Crystal, Space group, Case, Functional, Remark, Result
GeSb, R3m, on the lattice of SiSb, rVV10, -, density of states within about 0.2 eV of the Fermi level 0.115 states/eV per atom; shear modulus (Hill average) 19.40 GPa; Young's modulus (Hill average) 49.89 GPa; elastic constant C11 96.24 GPa; elastic constant C12 33.97 GPa; elastic constant C13 20.10 GPa
MgPtNiIn, #216, -, WC+SOC, -, density of states within about 0.2 eV of the Fermi level 0.516 states/eV per atom; mean Fermi velocity 6.493 10⁵ m/s
Ca2WInO6, #225, pressure: 8 GPa, DFT-PBEsol, "doubtful: the average over energy may be far from the value at the Fermi level itself, and can even change the other way", density of states within about 0.2 eV of the Fermi level 0.692 states/eV per atom
TaNb3Ni2Si4, #8, -, r2SCAN+rVV10, -, density of states within about 0.2 eV of the Fermi level 0.240 states/eV per atom
MgY2S3, #164, -, DFT-PBEsol, -, density of states within about 0.2 eV of the Fermi level 0.273 states/eV per atom; shear modulus (Hill average) 48.46 GPa; Young's modulus (Hill average) 123.2 GPa; elastic constant C11 147.2 GPa; elastic constant C12 50.86 GPa; elastic constant C13 68.67 GPa
ScAgCd2, Fm-3m, -, MS0, -, density of states within about 0.2 eV of the Fermi level 0.409 states/eV per atom; mean Fermi velocity 6.188 10⁵ m/s
Gd2ScO2, I4/mmm, -, MVS, -, density of states within about 0.2 eV of the Fermi level 0.567 states/eV per atom; spin polarisation near the Fermi level 42.75 %; largest spin moment on one atom 6.854 μB
Mg2ZrNi4Ge, #123, -, DFT-HSE06, -, density of states within about 0.2 eV of the Fermi level 0.335 states/eV per atom
Rh8Fe, #139, pressure: 4 GPa, BEEF-vdW, -, density of states within about 0.2 eV of the Fermi level 1.329 states/eV per atom; spin polarisation near the Fermi level 19.19 %; largest spin moment on one atom 2.680 μB
NiSnN2, #122, -, vdW-DF-C09, -, density of states within about 0.2 eV of the Fermi level 0.590 states/eV per atom
CoNiP, P4/nmm, -3% biaxial strain in the (100) plane, DFT (LDA), "doubtful: the average over energy may be far from the value at the Fermi level itself, and can even change the other way", density of states within about 0.2 eV of the Fermi level 0.203 states/eV per atom
HfTiGe, #129, -, LAK, -, density of states within about 0.2 eV of the Fermi level 0.748 states/eV per atom